{"compound": "GaN (P63mc) with F on 1.39% of the N sites (6.1×10²⁰ cm⁻³)", "system": "periodic array of neutral dopants, at the undoped r2SCAN lattice, site symmetry m, no spin-orbit coupling", "method": "LAK on r2SCAN geometries", "remark": "not checked against measurements; another form is close in energy, and other methods may prefer it", "VBM energy of the doped crystal relative to the pristine VBM, after alignment at the host cores [eV]": -0.038, "band-unfolding weight of the VBM state [%]": 95, "proportion of the VBM wavefunction residing on F [%]": 0.1, "ΔE_C on doping (host-core aligned) [eV]": 0.161, "spectral weight retained by the conduction band edge [%]": 85, "projection of the CBM state onto F [%]": 0.6}